{"compound": "hexagonal ZnSe", "method": "PBE", "B_0 [GPa]": 56, "measured": "ZnSe (zincblende, F-43m): bulk modulus = 62 GPa (ultrasonic)"}